Na2BaMgV2O8 [#147]
functional: r²SCAN
net magnetic moment μ: 0.00 μ_B/atom

ScIn [#123]
functional: LDA
net magnetic moment μ: 0.00 μ_B/atom

Cs2KAsO4 [#44]
functional: r²SCAN
net magnetic moment μ: 0.00 μ_B/atom

Li2NiIn [#216]
functional: GGA-PBE
net magnetic moment μ: 0.00 μ_B/atom

dicalcium stannate [#55]
functional: HSE
net magnetic moment μ: 0.00 μ_B/atom

PdPt2CdGa2 [#65]
functional: r²SCAN
net magnetic moment μ: 0.00 μ_B/atom

Ru2AlSb [#225]
functional: r²SCAN
net magnetic moment μ: 0.00 μ_B/atom

mercury diiodide [#186]
functional: r²SCAN+rVV10
net magnetic moment μ: 0.00 μ_B/atom

YRuGa3 [#221]
functional: r²SCAN
net magnetic moment μ: 0.00 μ_B/atom

BeB2O4 [#148]
functional: r²SCAN
net magnetic moment μ: 0.00 μ_B/atom

PbCu2O2 [#15]
functional: r²SCAN
net magnetic moment μ: 0.00 μ_B/atom

lanthanum sulfoiodide [#61]
functional: r²SCAN+rVV10
net magnetic moment μ: 0.00 μ_B/atom